Calculated properties

Formula & Space group & System & Method & Remark & ρ$_{film}$ (5 nm, 295 K) [uOhm cm] & ρ$_{film}$ (10 nm, 295 K) [uOhm cm] & ρ$_{film}$ (20 nm, 295 K) [uOhm cm] \\
\hline
intermetallic HfAu$_{3}$ & Pmmn & top surface (101), transport within that plane at right angles to [010], monocrystalline, completely diffuse boundary scattering, cell chosen with a < b & r2SCAN + a Boltzmann size-effect model & not checked against measurements; its bulk resistivity comes from a calculation that missed its lab check & 49.7 & 38.7 & 33.1 \\